First-principles data

| Compound | System | Method | Remark | Drude effective mass of the dopant-free host with as many conduction electrons, modelled with rigid bands [m_e] | Rigid-band unscreened plasma energy of the pristine host at equal electron density [eV] |
|---|---|---|---|---|---|
| S-doped AlAs (F-43m, 6.25% of As sites substituted, 1.4×10²¹ cm⁻³) | periodic dopants in the neutral charge state, lattice vectors of the r2SCAN-relaxed undoped host, spin-orbit effects omitted | r²SCAN | the same calculation in HSE06 missed its lab check | 0.440 | 2.07 |